Simulation summary

Sn2Se3Te (space group P-6m2), on the lattice of Ti2Se3Te
functional: HSE06 hybrid DFT
calculated electronic band gap: 0.00 eV

AlScO<sub>3</sub> (space group P2<sub>1</sub>/m)
functional: RS-DDH
calculated minimum direct band gap: 8.244 eV

Au4AgGa (space group Cmmm)
functional: BLYP
electronic DOS in a window of about ±0.2 eV centered on the Fermi energy: 0.322 states/eV per atom

alpha-Pd<sub>3</sub>Nb, (110) biaxial strain, ε = +1.5%
functional: r2SCAN meta-GGA
electronic DOS in a window of about ±0.2 eV centered on the Fermi energy: 0.463 states/eV per atom
average electron speed at the Fermi level: 4.675 10⁵ m/s
E(ε) − E(0): 7.949 meV/atom
average in-plane stress (σ<sub>xx</sub> + σ<sub>yy</sub>)/2 (tensile > 0): 5.557 GPa

TiPdNi2Ge2 (space group P4mm)
functional: DFT (PBEsol)
remark: without LO-TO splitting
highest Γ-point phonon frequency: 294 cm⁻¹

RbLiTeBr4Cl2 (space group C2)
functional: r2SCAN meta-GGA
calculated minimum direct band gap: 2.922 eV

Cr<sub>2</sub>HfC<sub>2</sub> (space group R-3m), fixed HfW<sub>2</sub>C<sub>2</sub> cell
functional: DFT (PBEsol)
nearest-neighbor distance averaged over all atoms: 2.066 angstrom
average distance from the Cr site to its 3 nearest neighbors: 1.998 angstrom

RuAl<sub>2</sub> (space group P4/mmm)
functional: DFT (PBEsol)
electronic DOS in a window of about ±0.4 eV centered on the Fermi energy: 0.399 states/eV per atom

Pd<sub>2</sub>Cr (space group P2<sub>1</sub>/m), (001) biaxial strain, ε = -2.4%
functional: PET-OMat-S (machine-learned potential)
E(ε) − E(0): 10.55 meV/atom
average in-plane stress (σ<sub>xx</sub> + σ<sub>yy</sub>)/2 (tensile > 0): -5.043 GPa

Zn<sub>2</sub>CaO<sub>3</sub> (space group Immm)
functional: HSE06 hybrid DFT
lattice parameter a: 3.168 angstrom
lattice parameter b: 4.253 angstrom
cell parameter along the c axis: 10.31 angstrom
density ρ: 5.233 g/cm3
nearest-neighbor distance averaged over all atoms: 2.064 angstrom
minimum first-shell coordination distance d<sub>min</sub> of O: 1.935 angstrom

ZrSnS2Se2 (space group P3m1)
functional: r²SCAN+D3(BJ)
lattice parameter a: 3.735 angstrom
cell parameter along the c axis: 12.08 angstrom
density ρ: 4.916 g/cm3
nearest-neighbor distance averaged over all atoms: 2.616 angstrom
minimum first-shell coordination distance d<sub>min</sub> of S: 2.564 angstrom
longest center-to-vertex distance in the S coordination polyhedron: 2.596 angstrom

TiHf<sub>2</sub>SiC<sub>4</sub> (space group P3m1), P3m1 ordered phase, 20% dissimilar pairs
functional: HSE06 hybrid DFT
calculated electronic band gap: 1.60 eV